Computed values

RPBE at r2SCAN's lattice run on 4H-SiC (P63mc, no. 186), C-site S next to Si-site Ti (SC–TiSi), polytype 4H, total charge Q = +2, local symmetry C_3v finished: mean distance from S to 3 Si neighbours (for the defect's S) = 2.187 Å